Simulation summary

In$_{3}$O$_{3}$Y (P6/mmm, #191) was studied in r2SCAN, where its magnetization M equals 0.0 Bohr magnetons per atom. IrSe$_{5}$W (P$\bar{1}$, #2) was studied in r2SCAN+rVV10, where its magnetization M equals 0.0 Bohr magnetons per atom. I$_{5}$VY (P$\bar{3}$, #147) was studied in r2SCAN+U+rVV10 (remark: the magnetic order is undecided), where its magnetization M equals 0.4 Bohr magnetons per atom. CoO$_{7}$Ta$_{2}$ (C2/m, #12) was studied in r2SCAN+U+rVV10, where its magnetization M equals 0.0 Bohr magnetons per atom. AsIn$_{3}$S$_{6}$ (C2/c, #15) was studied in r2SCAN+rVV10, where its magnetization M equals 0.0 Bohr magnetons per atom. AgS$_{6}$Sb$_{2}$Ta (P2$_{1}$, #4) was studied in r2SCAN+rVV10, where its magnetization M equals 0.0 Bohr magnetons per atom. Within r2SCAN+U, BaFeO$_{2}$ (P3$_{1}$21, #152) is found to have a magnetization M of 0.0 Bohr magnetons per atom. MgSbTe (P3m1, #156) was studied in r2SCAN+rVV10, where its magnetization M equals 0.0 Bohr magnetons per atom. Within rev-vdW-DF2, NiGaS2 (P-3m1) is found to have a magnetization M of 0.0 Bohr magnetons per atom. Within r2SCAN, Co$_{3}$Pt$_{4}$Sb (P4/mmm, #123) is found to have a magnetization M of 0.8 Bohr magnetons per atom. Mo$_{2}$N$_{4}$Zn$_{3}$ (R$\bar{3}$m, #166) was studied in r2SCAN, where its magnetization M equals 0.0 Bohr magnetons per atom. Within r2SCAN+rVV10, La$_{2}$RhSe$_{6}$Zn (P$\bar{1}$, #2) is found to have a magnetization M of 0.0 Bohr magnetons per atom. Within r2SCANh, Be$_{4}$CaMgP$_{4}$ (P$\bar{3}$m1, #164) is found to have a magnetization M of 0.0 Bohr magnetons per atom. Within r2SCAN, Mg4SiN4 (Pbca) is found to have a magnetization M of 0.0 Bohr magnetons per atom. B$_{4}$CoTa$_{3}$ (Amm2, #38) was studied in r2SCAN, where its magnetization M equals 0.0 Bohr magnetons per atom. CaCl$_{2}$F$_{8}$ (C2/m, #12) was studied in r2SCAN, where its magnetization M equals 0.0 Bohr magnetons per atom.